DFT results

DFT (PBEsol) run on InAlN₂ (Pmn2₁, orthorhombic) (remark: doubtful) finished: static dielectric constant = 11.2
DFT (r2SCAN) run on GaAlN₂ (Pmc2₁, orthorhombic), -3% uniaxial deformation along [010] finished: static dielectric constant = 8.8
DFT (PBE) run on Al₂PAs (P3m1, trigonal), ε_biax = +2.4% in the (0001) plane finished: static dielectric constant = 11.4
DFT (PBEsol) run on zinc-blende ZnSe (F-43m) (remark: doubtful) finished: static dielectric constant = 10.3 [experiment: static permittivity = 9.2 (300 K)]